1. parakeldyshite (ZrNa₂Si₂O₇): r²SCAN heat of formation -3.0 eV/atom [expt.: formation enthalpy = -865.93 kcal/mol (298 K)]
2. LaAgBi2 in P4/nmm: r²SCAN heat of formation -0.7 eV/atom
3. post-perovskite MgGeO₃ in Cmcm: PBE0 heat of formation -2.1 eV/atom [expt.: MgGeO3 (phase not stated): formation enthalpy = -1208.3 kJ/mol, or -2.5046 eV/atom (298 K)]
4. CoBe₄S₅ in I4̄: r²SCAN heat of formation -1.1 eV/atom
5. Mn3Cr2S6 in P-3m1: r²SCAN+rVV10 heat of formation -1.0 eV/atom
6. AuNiRb₂F₆ in P4/mmm: r²SCAN+U heat of formation -2.2 eV/atom
7. Cs2SbCl6 in I41/amd: HSEsol heat of formation -1.5 eV/atom
8. BiAuCaBa in F4̄3m, no spin: r²SCAN+rVV10 heat of formation -0.9 eV/atom
9. orthorhombic GeSe: r²SCAN+rVV10 heat of formation -0.2 eV/atom [expt.: formation enthalpy = -0.26066 eV/atom (298.15 K)]
10. OsCrCa₂O₆ in P2₁/c: r²SCAN heat of formation -2.4 eV/atom
11. FeZnO₂ in Fdd2: r²SCAN+U+rVV10 heat of formation -1.5 eV/atom
12. K₂TeI₄ in P4/mmm: r²SCAN heat of formation -1.0 eV/atom